{"compound": "SrAg₂Si₂", "space_group": "#139", "system": "V(Si)[0], supercell size: 25 atoms", "method": "r2SCAN", "average outward displacement of the defect's nearest neighbors [Å]": 0.127, "maximum host-atom displacement [Å]": 0.148}
{"compound": "Au₅Ag₄In₃", "space_group": "#8", "system": "V(In)[0] (next to 3 Ag, 5 Au and 4 In), supercell size: 36 atoms", "method": "r2SCAN", "average outward displacement of the defect's nearest neighbors [Å]": -0.074, "maximum host-atom displacement [Å]": 0.222}
{"compound": "MnGa₂S₃Te", "space_group": "#1", "system": "V(Ga)[0] (site 1 of 2), supercell size: 35 atoms", "method": "r2SCAN", "average outward displacement of the defect's nearest neighbors [Å]": -0.305, "maximum host-atom displacement [Å]": 0.971}
{"compound": "ordered LiIn₀.₅Al₀.₅Se₂", "space_group": "#121", "system": "V(Li)[0], supercell size: 40 atoms", "method": "r2SCAN", "average outward displacement of the defect's nearest neighbors [Å]": -0.120, "maximum host-atom displacement [Å]": 0.166}
{"compound": "ordered Cd₀.₈Hg₀.₂S₀.₆Te₀.₄", "space_group": "#8", "system": "V(S)[0] (site 1 of 3), supercell size: 30 atoms", "method": "HSE06", "average outward displacement of the defect's nearest neighbors [Å]": -0.210, "maximum host-atom displacement [Å]": 0.666}
{"compound": "ordered Ga₂Se₁.₅Te₁.₅", "space_group": "#8", "system": "Se(Te)[0] (site 2 of 3), supercell size: 30 atoms", "method": "r2SCAN", "average outward displacement of the defect's nearest neighbors [Å]": -0.099, "maximum host-atom displacement [Å]": 0.125}
{"compound": "Hf₃Zr₃CN₃", "space_group": "#1", "system": "V(Hf)[0] (site 3 of 3), supercell size: 30 atoms", "method": "r2SCAN", "average outward displacement of the defect's nearest neighbors [Å]": 0.111, "maximum host-atom displacement [Å]": 0.125}
{"compound": "Zr₄AuN₃", "space_group": "#194", "system": "V(Zr)[0] (6-fold site), supercell size: 48 atoms", "method": "r2SCAN", "average outward displacement of the defect's nearest neighbors [Å]": 0.110, "maximum host-atom displacement [Å]": 0.122}
{"compound": "Ba₂Ga₃Sn", "space_group": "#25", "system": "V(Ba)[0] (next to 10 Ga and 2 Sn), supercell size: 24 atoms", "method": "r2SCAN", "average outward displacement of the defect's nearest neighbors [Å]": 0.052, "maximum host-atom displacement [Å]": 0.134}
{"compound": "Au₆Zn₈Sn", "space_group": "#148", "system": "V(Zn)[0] (11-fold site), supercell size: 30 atoms", "method": "PBEsol", "average outward displacement of the defect's nearest neighbors [Å]": -0.166, "maximum host-atom displacement [Å]": 1.750}
{"compound": "La₂Sc₂Bi₂P", "space_group": "#139", "system": "P(Bi)[0], supercell size: 35 atoms", "method": "r2SCAN", "average outward displacement of the defect's nearest neighbors [Å]": -0.118, "maximum host-atom displacement [Å]": 0.322}
{"compound": "Ba2TaRuO6", "space_group": "P4/mmm", "system": "neutral O vacancy (next to 1 Ru and 1 Ta), 30-atom cell", "method": "r2SCAN", "average outward displacement of the defect's nearest neighbors [Å]": -0.141, "maximum host-atom displacement [Å]": 0.279}
{"compound": "La₆Ge₂AsTe₃", "space_group": "#2", "system": "V(La)[0] (next to 2 As, 1 Ge and 3 Te), supercell size: 36 atoms", "method": "r2SCAN", "average outward displacement of the defect's nearest neighbors [Å]": 0.108, "maximum host-atom displacement [Å]": 0.202}
{"compound": "ScRuGa", "space_group": "#189", "system": "V(Sc)[0], supercell size: 27 atoms", "method": "r2SCAN", "average outward displacement of the defect's nearest neighbors [Å]": -0.086, "maximum host-atom displacement [Å]": 0.372}
{"compound": "Y₂In₅Sn", "space_group": "#55", "system": "In(Sn)[0], supercell size: 32 atoms", "method": "r2SCAN", "average outward displacement of the defect's nearest neighbors [Å]": -0.007, "maximum host-atom displacement [Å]": 0.046}
{"compound": "TiV₂Ir", "space_group": "#216", "system": "Va(Ir)[0], supercell size: 32 atoms", "method": "r2SCAN", "remark": "doubtful", "average outward displacement of the defect's nearest neighbors [Å]": -0.167, "maximum host-atom displacement [Å]": 0.363}